Simulation summary

r2SCAN ΔSCF predicts that a Ga atom (with a share of the trapped electrons; neighbours O at 1.91, 1.93 and 1.94 Å; nearest metal Zn at 2.57 Å; 1.86 Å from the defect) at an O vacancy (charge 0; the missing O was bonded to 1 In, 2 Ga and 1 Zn; nearest metals Zn at 1.7 Å, Ga at 1.8 Å, Ga at 1.9 Å, In at 2.5 Å and Zn at 3.7 Å) in amorphous InGaZnO4 of low density (5.24 g/cm³) (remark: not checked against measurements; a learned potential made the glass) has a Ga 2p binding energy relative to the average for gallium in the defect-free film of -0.40 eV.